Calculated properties

Q: What does GGA-PBEsol give for BaCaSn2O6 in #123?
A: The C33 is 302.5 GPa, the C44 is 72.74 GPa, the νH is 0.264, the vL (polycrystal) is 6.590 km s⁻¹, the aggregate shear-wave velocity VS is 3.731 km s⁻¹ and the Debye temperature (elastic) is 519.1 K.

Task: estimate the GGA-PBEsol result for InAlBi2 in #160 (in the InAlSb2 lattice).
Answer: C44 15.72 GPa, νH 0.365, vL (polycrystal) 3.325 km s⁻¹, aggregate shear-wave velocity VS 1.534 km s⁻¹ and Debye temperature (elastic) 162.3 K

Task: estimate the GGA-PBE result for In2Al2S5O in C2 (+2% uniaxial strain along [100], other dimensions held).
Answer: electron band mass 0.13 m0

Task: estimate the GGA-PBE result for CuRuIrNi in #216.
Answer: D(E) averaged from about 0.2 eV below to about 0.2 eV above EF 1.204 states/eV per atom and avg. Fermi velocity vF 1.982 10⁵ m/s